First-principles data

Task: estimate the DFT (PBEsol) result for the Pt_{Cu} defect (site 3 of 3) in trigonal Zn3Cu2Ni in P-3m1 (1 in 12) (remark: doubtful).
Answer: substitutional energy -0.8 eV

Task: estimate the DFT (r2SCAN) result for the In_{Ti} defect (site 1 of 2) in monoclinic Ti3NbO8 in C2/m (1 in 12).
Answer: substitutional energy 4.0 eV

Q: What does r2SCAN+SOC give for the Ga_{Sc} defect (site 2 of 3) in monoclinic AlSc3Y2N6 in C2 (1 in 9)?
A: The substitutional energy is 4.0 eV.

Task: estimate the PET-MAD-S 1.6 (machine-learned potential) result for Ru substituting for Si in TaSi2 in P3212 (1 in 18).
Answer: substitutional energy 1.1 eV

Task: estimate the MACE-MPA-0+D3(BJ) (machine-learned potential) result for the Ti_{Ge} defect in orthorhombic magnesium germanium nitride (1 in 8).
Answer: substitutional energy -2.3 eV

Q: What does WC give for the S_{F} defect (site 3 of 3) in orthorhombic Sn2BaF5I in Pmma (1 in 20) (remark: doubtful: it includes the strain energy of another functional's geometry)?
A: The substitutional energy is 5.4 eV.

Q: What does hybrid DFT (HSE06) give for the As_{Si} defect in monoclinic ZnAg2SiO4 in Pc (1 in 4)?
A: The substitutional energy is 5.3 eV.

Q: What does r2SCAN+rVV10 give for the Ga_{Sn} defect in monoclinic SnGe2Si9 in Cm (1 in 4)?
A: The substitutional energy is -0.1 eV.